a-InGaZnO₄ at a low density of 5.24 g/cm³, O atom (bonded to 2 In and 1 Ga at 1.81 to 2.12 Å), sample 8, generated by quenching, no defect introduced
functional: LAK on r²SCAN geometries
remark: such values missed their lab check; a learned potential made the glass
¹⁷O QCC (C_Q): 5.19 MHz

Hf₀.₅Zr₀.₅O₂:Al (Pca2₁, 6.25% cation-site substitution, 1.56% of O sites vacant for charge balance), ε_biax = -1%, (001) film, one Hf₁₅Zr₁₅Al₂O₆₃ SQS, monodomain, axes: 1 long, 3 along P (P = 0 in fluorite)
functional: DFT-PBEsol
remark: not checked against measurements
elastic stiffness C11: 361 GPa
elastic stiffness C22: 387 GPa
elastic stiffness C33: 399 GPa
elastic stiffness C23: 140 GPa
elastic stiffness C13: 112 GPa
elastic stiffness C12: 157 GPa

the reaction C6H6* → cyclo[CCHCHCHCHCH]* + H* on Si-terminated C54-TiSi2(111) precovered with 18.4 Si per nm², 1.36 nm² cell
functional: RPBE//rev-vdW-DF2
remark: the surface itself rearranges; the layer rearranges into a lower form than its reference; the layer is metastable; only an estimate, as no saddle converged; it binds differently on the clean surface
ETS(covered) − ETS(clean), both relative to the gas phase: -0.76 eV

*CH₂C(O)O + *O → *CHC(O)O + *OH on Rh(211)
functional: rev-vdW-DF2
C-H bond length in the transition state (breaking bond): 1.43 Å
H···O distance in the TS geometry (bond making): 1.25 Å
magnitude of the imaginary frequency at the transition state in the rigid-slab approximation: 1616 cm^-1
net charge on the adsorbate at the saddle point (Bader partitioning): -1.42 e
ΔZPE‡ (forward): -0.17 eV

Si dangling bond (backed by three N) with added S near the interface of SiO2 on Si3N4, a-Si₃N₄ side of interface 1, d = 2.0 Å
functional: hybrid DFT (HSE06)
remark: one site in one model
total spin magnetic moment (q = -1): 0.00 Bohr magnetons
S–Si bond length, the shortest bond of the S atom, in charge state -1: 2.01 Å
intrinsic atomic orbital charge, S atom, q = -1: -0.72 e

bare Mo(110) slab, intact adsorbed EtOH, coverage 0.89 × 10¹⁴ cm⁻²
functional: r²SCAN on r²SCAN+rVV10 geometries
surface work function in the presence of the adsorbate: 3.71 eV

amorphous In₂O₃ (a-In₂O₃), O atom (bonded to 4 In; 2.89 Å from the defect) at an O vacancy (charge 0; the missing O was bonded to 4 In; nearest metals In at 1.6 Å, In at 1.8 Å, In at 2.4 Å, In at 2.5 Å and In at 3.7 Å)
functional: DFT (r2SCAN)
remark: not checked against measurements; a learned potential made the glass; with the core hole its sign may differ
O 1s binding energy shift without final-state effects, relative to the O average in the defect-free film: 0.02 eV
initial-state O 1s core-level shift (CLS) from the same atom's binding energy in the pristine structure: 0.08 eV

Li2RhGa (space group F-43m), (110) top surface, current along [1-10], single crystal with fully diffuse surfaces
functional: r²SCAN + a Boltzmann size-effect model
remark: not checked against measurements; its bulk resistivity comes from a calculation that missed its lab check
electrical resistivity at T = 295 K for a square cross-section interconnect line with 5 nm width: 25.4 μΩ cm
electrical resistivity at T = 295 K for a square cross-section interconnect line with 10 nm width: 16.7 μΩ cm
electrical resistivity at T = 295 K for a square cross-section interconnect line with 20 nm width: 12.3 μΩ cm

atomic I adsorbed on Sc/Si-terminated ScSi(010) (axes c < a < b)
functional: rev-vdW-DF2
remark: this method missed its lab check; the program warned about an electronic state
ΔE_ads (negative for stable adsorption): -3.85 eV
formation energy referenced to gas-phase HI and H₂: -2.72 eV

the gas-phase dissociative electron attachment e⁻ + AlCl(OH) → Al(OH) + Cl⁻
functional: PBE0-D3(BJ)//ωB97X-D3(BJ)
remark: not checked against measurements
thermochemical threshold at 0 K: -0.42 eV

aqueous-phase Si–N bond breaking by HF in silicon nitride modeled by the Si(NHSiH₃)₂(NH₂)-NHSiH₃ cluster, plus 3 explicit H2O, etchant conc. 1 M, proceeding associatively
functional: LC-ωPBE-D3(BJ)/SMD//B3LYP-D4
remark: this method missed its lab check; probably overstates the barrier, as another protonated group would leave first; ωB97M-V's Si-N barriers are far below those from measured etch rates
free energy of activation ΔG_act (25 °C, max. rise from reactants or any prior minimum): 64.7 kJ mol⁻¹
common logarithm of the transition-state theory (TST) rate per bond per second in 1 molar etchant at 25 °C: 1.5

the aqueous equilibrium [Fe(NH2OH)(H2O)5]³⁺ ⇌ [Fe(NH2O)(H2O)5]²⁺ + H⁺, ligand, in any protonation state: hydroxylamine
functional: ωB97M-V/C-PCM//B3LYP-D4 with no outer waters and a literature proton hydration energy
remark: the same calculation in ωB97M-V/SMD missed its lab check; a ligand is largely a radical, so the oxidation state is only formal
acid dissociation constant (pKa) at 25 °C: -19.1

CHCHCCCH dissociation into CHCCCH and CH on the Si-terminated (011) surface of IrSi (lattice axes b < a < c)
functional: rev-vdW-DF2
dTS(C–C) of the breaking bond: 2.26 Å
magnitude of the imaginary frequency at the transition state in the rigid-slab approximation: 370 cm^-1
net charge on the adsorbate at the saddle point (Bader partitioning): -1.80 e
ΔZPE‡ (forward): -0.09 eV

the aqueous oxidation of the Si-H bond of Si(GeH3)(SiH3)(OH)-H (a cluster model of SiGe) by peracetic acid, 3 further explicit waters, etchant at 1 mol/L, multistep oxidation
functional: LC-ωPBE-D3(BJ)/SMD//B3LYP-D4
remark: this method missed its lab check
G(reactant complex) − G(separated reactants) at 25 °C: 15.7 kJ mol⁻¹
Gibbs free energy of the first intermediate (adduct) relative to the separated reactants at 25 °C: 70.5 kJ mol⁻¹
ΔG of the second intermediate vs. separated reactants (adduct, 25 °C): 37.1 kJ mol⁻¹
Gibbs energy of the third transition state relative to the separated reactants (H-O forms, Si-H breaks, O-O breaks and 3 H transfers, 25 °C): 117.0 kJ/mol
G(product complex) − G(separated reactants) at 25 °C: -430.5 kJ mol⁻¹

hydrolytic cleavage of the silicon–oxygen bond of the SiO₂ model compound Si(OH)₃-OSi(OH)₃ by H2O in an aqueous medium, associative pathway in pure water, 2 extra explicit H2O
functional: ωB97M-V/C-PCM//B3LYP-D4
remark: this method missed its lab check; in ωB97M-V/SMD it lies below a neighboring minimum, so is no barrier from that side
free energy of the Si–O bond-forming transition state TS1 relative to the isolated reactants at 25 °C: 53.6 kJ mol⁻¹
G(TS2) − G(separated reactants) for H transfer at 25 °C: 83.0 kJ mol⁻¹

amorphous GaZnO_x (Ga/Zn = 1/1), O atom (bonded to 3 Ga; 3.78 Å from the defect) at an O vacancy holding one H (charge -1; as H on metal; the missing O was bonded to 2 Ga and 1 Zn; nearest metals Ga at 1.9 Å, Zn at 1.9 Å, Ga at 2.4 Å, Zn at 3.2 Å and Ga at 3.3 Å)
functional: DFT (r2SCAN)
remark: not checked against measurements; a learned potential made the glass; metals trap two of the electrons, and in HSE06 such forms are almost never as stable as charge +1; without the cell's charged background, about 0.2 eV higher per unit of positive charge; with the core hole its sign may differ
O 1s binding energy shift without final-state effects, relative to the O average in the defect-free film: 0.33 eV
initial-state O 1s core-level shift (CLS) from the same atom's binding energy in the pristine structure: -0.08 eV